Calculated properties

methylated amorphous SiO2 as a model for SiOCH, with 2.8 Si–CH3 nm⁻² and 1.4 OH nm⁻², ethanethiol adsorbed, lateral cell area: 1.45 nm² by transition-state theory on rev-vdW-DF2//r²SCAN+rVV10 (remark: not checked against measurements; one patch of a glass that a learned potential made; the slab may have a lower form) => Arrhenius parameter Ea of molecular desorption at 250 °C 0.49 eV, base-10 logarithm of the rate constant for desorption of the intact molecule in s⁻¹ at 150 °C 10.2, base-10 logarithm of the rate constant for desorption of the intact molecule in s⁻¹ at 250 °C 11.3, base-10 logarithm of the rate constant for desorption of the intact molecule in s⁻¹ at 350 °C 12.0, base-10 logarithm of the rate constant for desorption of the intact molecule in s⁻¹ at 450 °C 12.6
bare Cu(111), tricarbonyl(trimethylenemethane)ruthenium adsorbed on a full inhibitor layer of 1-octanethiol (bound by OctSH → C8H17S* + ½ H2; 6.1 per nm²), less one molecule per cell,, 1.48 nm² cell by transition-state theory on optB88-vdW//r²SCAN+rVV10 (remark: not checked against measurements; with estimated vibrations) => Arrhenius parameter Ea of molecular desorption at 250 °C 0.67 eV, base-10 logarithm of the rate constant for desorption of the intact molecule in s⁻¹ at 150 °C 9.5, base-10 logarithm of the rate constant for desorption of the intact molecule in s⁻¹ at 250 °C 11.1, base-10 logarithm of the rate constant for desorption of the intact molecule in s⁻¹ at 350 °C 12.1
a-Si3N4 with 4.3 NH2/nm² and 4.3 NH/nm², (diethylamino)trimethylsilane adsorbed, lateral cell area: 1.16 nm² by transition-state theory on rev-vdW-DF2//r²SCAN+rVV10 (remark: not checked against measurements; one patch of a glass that a learned potential made; the slab has a lower form) => Arrhenius parameter Ea of molecular desorption at 250 °C 0.60 eV, base-10 logarithm of the rate constant for desorption of the intact molecule in s⁻¹ at 150 °C 10.9, base-10 logarithm of the rate constant for desorption of the intact molecule in s⁻¹ at 250 °C 12.3
hydroxylated m-ZrO2(-111) with 4.5 × 10¹⁴ bridging OH/cm², bis(ethylcyclopentadienyl)ruthenium adsorbed on a full inhibitor layer of aniline (bound by aniline + OH* → C6H6N* + H2O; 2.3 per nm²), less one molecule per cell,, lateral cell area: 1.33 nm² by transition-state theory on rev-vdW-DF2//r²SCAN+rVV10 (remark: not checked against measurements; with estimated vibrations) => Arrhenius parameter Ea of molecular desorption at 250 °C 0.93 eV, base-10 logarithm of the rate constant for desorption of the intact molecule in s⁻¹ at 150 °C 7.2, base-10 logarithm of the rate constant for desorption of the intact molecule in s⁻¹ at 250 °C 9.3, base-10 logarithm of the rate constant for desorption of the intact molecule in s⁻¹ at 350 °C 10.7
clean (100)-oriented TiN surface, bis(cyclopentadienyl)ruthenium adsorbed, lateral cell area: 1.16 nm² by transition-state theory on optB88-vdW//r²SCAN+rVV10 (remark: not checked against measurements) => Arrhenius parameter Ea of molecular desorption at 250 °C 0.64 eV, base-10 logarithm of the rate constant for desorption of the intact molecule in s⁻¹ at 150 °C 8.2, base-10 logarithm of the rate constant for desorption of the intact molecule in s⁻¹ at 250 °C 9.7, base-10 logarithm of the rate constant for desorption of the intact molecule in s⁻¹ at 350 °C 10.7, base-10 logarithm of the rate constant for desorption of the intact molecule in s⁻¹ at 450 °C 11.4
W(110) (clean surface), AlCl3 adsorbed on a full inhibitor layer of butanethiol (bound by BuSH → C4H9* + S* + ½ H2; 2.7 per nm²), less one molecule per cell,, lateral cell area: 1.48 nm² by transition-state theory on optB88-vdW//r²SCAN+rVV10 (remark: not checked against measurements; with estimated vibrations) => Arrhenius parameter Ea of molecular desorption at 250 °C 2.26 eV, base-10 logarithm of the rate constant for desorption of the intact molecule in s⁻¹ at 150 °C -10.2, base-10 logarithm of the rate constant for desorption of the intact molecule in s⁻¹ at 250 °C -5.0, base-10 logarithm of the rate constant for desorption of the intact molecule in s⁻¹ at 350 °C -1.6
OH-terminated amorphous HfO2 (6.7 OH nm⁻²), bis(dimethylamino)dimethylsilane adsorbed, lateral cell area: 1.19 nm² by transition-state theory on optB88-vdW//r²SCAN+rVV10 (remark: not checked against measurements; one patch of a glass that a learned potential made) => Arrhenius parameter Ea of molecular desorption at 250 °C 1.13 eV, base-10 logarithm of the rate constant for desorption of the intact molecule in s⁻¹ at 150 °C 6.4, base-10 logarithm of the rate constant for desorption of the intact molecule in s⁻¹ at 250 °C 9.0, base-10 logarithm of the rate constant for desorption of the intact molecule in s⁻¹ at 350 °C 10.7, base-10 logarithm of the rate constant for desorption of the intact molecule in s⁻¹ at 450 °C 11.9
a-MoO3 surface (4.1 OH nm⁻²) representing the native oxide of molybdenum, Mo(CO)6 adsorbed, lateral cell area: 1.46 nm² by transition-state theory on optB88-vdW//r²SCAN+rVV10 (remark: not checked against measurements; one patch of a glass that a learned potential made) => Arrhenius parameter Ea of molecular desorption at 250 °C 0.75 eV, base-10 logarithm of the rate constant for desorption of the intact molecule in s⁻¹ at 150 °C 8.0, base-10 logarithm of the rate constant for desorption of the intact molecule in s⁻¹ at 250 °C 9.7, base-10 logarithm of the rate constant for desorption of the intact molecule in s⁻¹ at 350 °C 10.9, base-10 logarithm of the rate constant for desorption of the intact molecule in s⁻¹ at 450 °C 11.7
Ru(0001) (clean surface), isopropoxodimethylaluminium adsorbed on a full inhibitor layer of acetylacetone (enol) (bound by Hacac → C5H7O2* + ½ H2; 2.5 per nm²), lateral cell area: 1.57 nm² by transition-state theory on optB88-vdW//r²SCAN+rVV10 (remark: not checked against measurements; with estimated vibrations) => Arrhenius parameter Ea of molecular desorption at 250 °C 1.49 eV, base-10 logarithm of the rate constant for desorption of the intact molecule in s⁻¹ at 150 °C 1.9, base-10 logarithm of the rate constant for desorption of the intact molecule in s⁻¹ at 250 °C 5.3, base-10 logarithm of the rate constant for desorption of the intact molecule in s⁻¹ at 350 °C 7.6
OH-terminated amorphous TiO2 (4.1 OH nm⁻²), tetrakis(tert-butoxo)hafnium adsorbed, lateral cell area: 1.46 nm² by transition-state theory on HSE06-D3(BJ)//r²SCAN+rVV10 (remark: not checked against measurements; crowded by its periodic images; one patch of a glass that a learned potential made) => Arrhenius parameter Ea of molecular desorption at 250 °C 2.55 eV, base-10 logarithm of the rate constant for desorption of the intact molecule in s⁻¹ at 150 °C -8.4, base-10 logarithm of the rate constant for desorption of the intact molecule in s⁻¹ at 250 °C -2.6, base-10 logarithm of the rate constant for desorption of the intact molecule in s⁻¹ at 350 °C 1.3, base-10 logarithm of the rate constant for desorption of the intact molecule in s⁻¹ at 450 °C 4.1
bare Mo(110), Mo(CO)6 adsorbed on a full inhibitor layer of benzotriazole (bound by benzotriazole → C6H5N3*; 2.0 per nm²), 1.54 nm² cell by transition-state theory on r²SCAN+rVV10 (remark: not checked against measurements; with estimated vibrations) => Arrhenius parameter Ea of molecular desorption at 250 °C 0.52 eV, log10 A (s⁻¹), molecular desorption, 250 °C 16.4, base-10 logarithm of the rate constant for desorption of the intact molecule in s⁻¹ at 150 °C 10.3, base-10 logarithm of the rate constant for desorption of the intact molecule in s⁻¹ at 250 °C 11.5, base-10 logarithm of the rate constant for desorption of the intact molecule in s⁻¹ at 350 °C 12.2
amorphous Si2N2O with 1.7 NH2, 3.4 OH and 3.4 NH per nm², (tert-butyl)phosphine adsorbed, 1.18 nm² cell by transition-state theory on HSE06-D3(BJ)//r²SCAN+rVV10 (remark: not checked against measurements; one patch of a glass that a learned potential made; the slab has a lower form) => Arrhenius parameter Ea of molecular desorption at 250 °C 0.52 eV, base-10 logarithm of the rate constant for desorption of the intact molecule in s⁻¹ at 150 °C 9.9, base-10 logarithm of the rate constant for desorption of the intact molecule in s⁻¹ at 250 °C 11.1, base-10 logarithm of the rate constant for desorption of the intact molecule in s⁻¹ at 350 °C 11.9, base-10 logarithm of the rate constant for desorption of the intact molecule in s⁻¹ at 450 °C 12.4
OH-terminated amorphous Al2O3 (7.2 OH nm⁻²), MoCl5 adsorbed on a full inhibitor layer of bis(dimethylamino)dimethylsilane (bound by SiMe2(NMe2)2 + H* → SiC4H12N* + C2H7N; 1.8 per nm²), lateral cell area: 1.11 nm² by transition-state theory on rev-vdW-DF2//r²SCAN+rVV10 (remark: not checked against measurements; it binds more strongly between the inhibitors; one patch of a glass that a learned potential made; the slab has a lower form; with estimated vibrations) => Arrhenius parameter Ea of molecular desorption at 400 °C 0.47 eV, base-10 logarithm of the rate constant for desorption of the intact molecule in s⁻¹ at 250 °C 12.0, base-10 logarithm of the rate constant for desorption of the intact molecule in s⁻¹ at 400 °C 13.0
bare C54-TiSi2(001), HfCl4 adsorbed on a full inhibitor layer of 3-hexyne (bound by hexyne → C6H9* + H*; 2.6 per nm²), less one molecule per cell,, 1.57 nm² cell by transition-state theory on rev-vdW-DF2//r²SCAN+rVV10 (remark: not checked against measurements; the slab has a lower form; with estimated vibrations) => Arrhenius parameter Ea of molecular desorption at 250 °C 3.00 eV, base-10 logarithm of the rate constant for desorption of the intact molecule in s⁻¹ at 150 °C -18.1, base-10 logarithm of the rate constant for desorption of the intact molecule in s⁻¹ at 250 °C -11.2, base-10 logarithm of the rate constant for desorption of the intact molecule in s⁻¹ at 350 °C -6.6
OH-terminated amorphous Ta2O5 (4.7 OH nm⁻²), bis(ethylcyclopentadienyl)ruthenium adsorbed on a full inhibitor layer of aniline (bound by aniline + OH* → C6H6N* + H2O; 3.9 per nm²), less one molecule per cell,, lateral cell area: 1.27 nm² by transition-state theory on rev-vdW-DF2//r²SCAN+rVV10 (remark: not checked against measurements; crowded by its periodic images; one patch of a glass that a learned potential made; the slab has a lower form; with estimated vibrations) => Arrhenius parameter Ea of molecular desorption at 250 °C 0.55 eV, base-10 logarithm of the rate constant for desorption of the intact molecule in s⁻¹ at 150 °C 11.7, base-10 logarithm of the rate constant for desorption of the intact molecule in s⁻¹ at 250 °C 13.0